Computed values

Crystal  Space group  Case  Functional  Remark  Result
Cd2AuZn3  R-3m  -  HSE06 hybrid DFT  doubtful: it includes the strain energy of another functional's geometry  formation energy -0.1 eV/atom
Ru2MnGa  Fm-3m  on the lattice of Co2MnGa  r2SCAN meta-GGA  -  mean distance to the nearest neighbour 2.458 Å; mean distance from the Ru site to its 8 nearest neighbours 2.458 Å
Cs2HgGeSe4  I-42m, no. 121  -3.6% uniaxial strain along [110], other dimensions held  r²SCAN50+SOC  -  calculated band gap 4.7 eV
CoNiSn4  R-3m  -  PET-OMat-S (machine-learned potential)  -  volume 20 Å³/atom
ordered Cs0.5Na0.5MgSb0.25As0.75  I4mm, no. 107  -  r²SCAN+rVV10  -  hole mass (harmonic mean over directions) 0.583 m_e
ordered CdSe0.25S0.5Te0.25  Cm, no. 8  -  DFT (PBEsol)  -  formation energy -0.5 eV/atom
lanthanum copper silicide (La2CuSi)  Amm2, no. 38  -  N12  -  density of states within about 0.2 eV of the Fermi level 1.093 states/eV per atom; mean Fermi velocity 2.019 10⁵ m/s
lithium copper titanium telluride (LiCu3TiTe4)  P-43m, no. 215  +4.5% biaxial strain in the (111) plane  DFT (PBEsol)  -  volume 25 Å³/atom
CsInW2O8  P-3m1  -  evGW0@r²SCAN  -  calculated band gap 7.1 eV
W2NbMo5  C2/m  -  HSE06 hybrid DFT  -  density of states within about 0.2 eV of the Fermi level 0.392 states/eV per atom
cesium fluoride (CsF2)  I4/mmm, no. 139  +3.6% shear strain between [110] and [001]  r2SCAN meta-GGA  doubtful: the cell may not be fully relaxed; without LO-TO splitting  highest zone-center phonon 322 cm-1
Mg2Zn2S3Te  Amm2  at 4 GPa  HSE06 hybrid DFT  -  lowest optical phonon at the zone centre (negative if imaginary) 46.45 cm⁻¹